First-principles data

uncovered monoclinic ZrO2 (-111), etch step CCl4(g) → CCl3 (near the surface, with no covalent bond to it) + Cl (on 1 Zr), where the CCl3 is held as a cation (CCl4 breaking its C-Cl bond), 1.33 nm² supercell by transition-state theory on HSE06-D3(BJ)//r2SCAN+rVV10 (remark: not checked against measurements) → log10 of the rate per vacant site in s⁻¹ for barrier crossing from the gas phase, 1 Torr and 250 °C -3.0, log10 of the rate per vacant site in s⁻¹ for barrier crossing from the gas phase, 1 Torr and 600 °C -1.0, log10 of the rate constant (s⁻¹) from the adsorbed state at 25 °C -9.2, log10 of the rate constant (s⁻¹) from the adsorbed state at 250 °C 0.3, log10 of the rate constant (s⁻¹) from the adsorbed state at 600 °C 5.3
monoclinic HfO2 [P21/c], Bi on Hf's site, net spin 1 μB at charge 0 and 0 μB at charge -1 by DD-r2SCAN (remark: one charge is never the lowest (negative U); the host also self-traps holes; such values missed their lab check) → E_em^vert (h⁺ capture, initial q = -1) 1.46 eV, vertical excitation energy from the VBM to the defect level, initial charge state 0 3.39 eV